DFT results

Crystal	Space group	Functional	Result
manganese dioxide (MnO2)	P63mc	r2SCAN+U+rVV10	hole effective mass mh* in the (001) plane 3.4 m_0; mh* (∥ c) 18 m_0
layered LiFe(SO4)(OH)	-	r2SCAN+U	hole effective mass along [010] 20 m_0
Na2CdBr4	Cmmm	r2SCAN+rVV10	mh* (∥ c) 2.0 m_0; hole effective mass along [100] 3.6 m_0; hole effective mass along [010] 4.2 m_0
LaMnInSe3	P21/m	r2SCAN+rVV10	hole effective mass along [010] 0.63 m_0; hole eff. mass (11° from [10−1]) 0.84 m_0; hole effective mass mh* at 23° from the (100) normal 1.7 m_0
Ca3Ge(SO4)2(OH)6·3H2O	P63/mmc	r2SCAN	hole effective mass mh* in the (001) plane 3.1 m_0
In3CrO6	R-3	r2SCAN+U	hole effective mass mh* in the (001) plane 15 m_0; mh* (∥ c) 12 m_0
LiTl2MnF6	I4/mmm	r2SCAN+U	hole effective mass mh* in the (001) plane 5.0 m_0; mh* (∥ c) 1.9 m_0
C5H4N2O5Sr	P21/c	r2SCAN+rVV10	hole effective mass perpendicular to the ab plane 4.6 m_0; hole effective mass along [010] 17 m_0; hole effective mass along [100] 22 m_0
CeTeCl	P4/nmm	r2SCAN+rVV10	hole effective mass mh* in the (001) plane 3.0 m_0
Rb4LaNd3Se8	R-3m	r2SCAN+rVV10	hole effective mass mh* in the (001) plane 0.61 m_0; mh* (∥ c) 3.2 m_0
Ca2FeIrO6 double perovskite	-	r2SCAN+U	hole mass 15° off the ab-plane normal 2.3 m_0; hole effective mass along [010] 4.8 m_0; hole mass 15° off the a-axis 5.3 m_0
CsNd2CuSe4	Cmcm	r2SCAN+rVV10	hole effective mass along [100] 0.68 m_0; mh* (∥ c) 1.9 m_0; hole effective mass along [010] 3.7 m_0
Li2MnBr6	R-3	r2SCAN+U+rVV10	hole effective mass mh* in the (001) plane 2.9 m_0; mh* (∥ c) 0.60 m_0
SrCa2MoN4	Pbca	r2SCAN	hole effective mass along [010] 5.3 m_0; mh* (∥ c) 6.0 m_0; hole effective mass along [100] 7.9 m_0
RbLiHfSe3	Cmcm	r2SCAN+rVV10	hole effective mass along [100] 0.20 m_0; mh* (∥ c) 0.62 m_0; hole effective mass along [010] 4.0 m_0
AgCoF4	P21/c	r2SCAN+U	hole effective mass mh* at 8° from the (100) normal 1.6 m_0; hole effective mass along [010] 2.5 m_0; hole effective mass at 8° from the c axis 5.7 m_0